Crystal, Symmetry, System, Method, Remark, Result
KRbS4Sb2 (100) surface, C2, 7.6 Å thick film, TASK, -, valence band maximum below the vacuum level 4.26 eV
CuTa2O6, Immm, -, TASK, -, largest local magnetic moment (spin contribution) 0.652 Bohr magnetons
La3CoGaS7, P63, "neutral Cu interstitial, 24-atom cell, from the pure elements", GGA-PBEsol, -, defect formation enthalpy ΔHf 0.53 eV
CaFH, Pmc21, -, r²SCAN, -, volume per atom 12.1 A^3/atom
Na5HCl4, C2/m, -, r²SCAN, -, ΔHf -1.71 eV per atom
scandium carbide (Sc5C), R-3m, "(11-20) surface, 6.5 Å thick film", HSE, -, vacuum work function 3.01 eV
GeKLaSe4, P21, "neutral germanium-on-selenium antisite (site 1 of 4), calculated in a cell of 28 atoms", AM05, -, total magnetization of the cell 1.999 Bohr magnetons; largest local magnetic moment (spin contribution) 0.531 Bohr magnetons
calcium mercury bromide (CaHgBr2), R-3m, "(11-20) surface, 6.2 Å thick film", r²SCAN, -, surface energy σ 0.23 J/m^2
strontium bismuth oxide (SrBi2O6), P-31m, "substitutional titanium impurity at the bismuth site, 1/6 substitution", r²SCAN, -, cell parameter a 5.518 Å; c lattice constant 5.345 Å; average distance from the dopant site to its 6 nearest neighbors 1.972 Å; volume change per atom -2.284 %
cesium indium chloride (Cs2InCl5), I4mm, "neutral cesium vacancy, calculated in a cell of 32 atoms", r²SCAN, -, total magnetization of the cell 0.999 Bohr magnetons; largest local magnetic moment (spin contribution) 0.053 Bohr magnetons
radium gallium bromide (RaGa2Br6), R3, "two-dimensional crystal, 4-layer", r2SCAN+D3(BJ)+SOC, -, CBM effective mass 1.02 mₑ
Ga5P4Sb, R3m, "substitutional arsenic impurity at the phosphorus site (site 2 of 4), 1/16 substitution", r²SCAN, -, cell parameter a 3.957 Å; c lattice constant 48.56 Å; average distance from the dopant site to its 4 nearest neighbors 2.451 Å; volume change per atom 0.593 %
lanthanum platinum gold silicide (LaPtAuSi2), P4/nmm, "(100) surface, 12.9 Å thick film", r2SCAN+SOC, doubtful: it includes the strain energy of another functional's geometry, surface energy σ 1.38 J/m^2
lithium thallium bromide (Li3Tl2Br5), C2/m, "(010) surface, 4.2 Å thick film", HSE, -, computed energy gap 4.95 eV
Cs2PdHgCl6, I4/mmm, "(100) surface, 7.4 Å film", r²SCAN, -, CBM depth below vacuum 4.37 eV
indium gallium antimonide (In3Ga2Sb5), Cm, "neutral oxygen in an interstitial position, 30-site supercell, all Δμ = 0 relative to the elemental phases", r2SCAN+rVV10, -, defect formation enthalpy ΔHf -1.54 eV
rhodium iridium telluride (RhIr2Te6), C2/m, -, GGA-PBEsol, -, DOS within ~0.2 eV of EF 0.236 states/eV per atom
MoCuAl4 intermetallic, P4/mmm, "substitutional chromium impurity at the molybdenum site, 1/4 substitution", r²SCAN, -, DOS within ~0.4 eV of EF 0.471 states/eV per atom; spin polarization near the Fermi level 4.47 %; largest local magnetic moment (spin contribution) 3.341 Bohr magnetons
Ca2Ni2Ge, C2/c, -, r²SCAN, -, minimum nearest-neighbour distance 2.394 Å
ScAgSe2, P212121, "(010) surface, 9.8 Å film", r²SCAN, -, surface energy σ 0.53 J/m^2
vanadium carbide (V3C), Cmcm, -, GGA-PBEsol, -, volume per atom 10.5 A^3/atom
Co3Ga2Al intermetallic, P4/mmm, "neutral nitrogen in an interstitial position, calculated in a cell of 24 atoms", BEEF-vdW, -, DOS within ~0.4 eV of EF 0.511 states/eV per atom; spin polarization near the Fermi level 14.96 %; total magnetization of the cell 4.393 Bohr magnetons; largest local magnetic moment (spin contribution) 0.652 Bohr magnetons
WCo8 intermetallic, I4/mmm, -, PBEsol+DMFT, -, maximum dynamically screened moment of a d shell in the paramagnetic state 0.459 Bohr magnetons; highest instantaneous on-site magnetic moment of the d electrons 1.531 Bohr magnetons; mass enhancement factor 1.783
gold nickel antimonide (AuNiSb), F-43m, -, r²SCAN, -, DOS within ~0.4 eV of EF 0.533 states/eV per atom
Hg2Zn3Se3Te2, Cm, "(010) surface, 6.3 Å film", r2SCAN+D3(BJ)-ATM, -, "computed direct gap Eg,dir 1.595 eV"
Ir2CoAl intermetallic, -, "(11-20)-oriented film, ca. 8 Å thick, outermost aluminum exchanged for silver", HSE, -, computed energy gap 0.00 eV
strontium gold germanide (SrAu6Ge), R-3m, "(11-20) surface, 10.3 Å thick film", MS1, -, DOS within ~0.2 eV of EF 0.298 states/eV per atom
scandium indium chromium oxide (Sc3InCr2O12), Amm2, -, PET-MAD-S 1.6 (machine-learned potential), -, volume per atom 11.7 A^3/atom
Cd5ZnSe5Te, P3, -, HSE, -, computed largest gap near EF 1.503 eV; computed energy separation between the highest filled and lowest empty states 1.503 eV
ScIn4AlN6, C2, "neutral Al-on-In antisite (site 4 of 4), 36-atom cell", r2SCAN0, -, computed largest gap near EF 3.031 eV; computed energy separation between the highest filled and lowest empty states 3.031 eV
AuCuSn2 intermetallic, P-3m1, "neutral tin vacancy (next to 6 Au), calculated in a cell of 36 atoms", r²SCAN, -, DOS within ~0.4 eV of EF 0.348 states/eV per atom
cesium rubidium indium oxide (CsRbIn2O2), Cm, "(010) surface, 3.6 Å thick film", HSE, "doubtful: the cells may differ in a second way, such as a distortion that only some of them made, so their differences needn't come from the stated change", computed energy gap 2.28 eV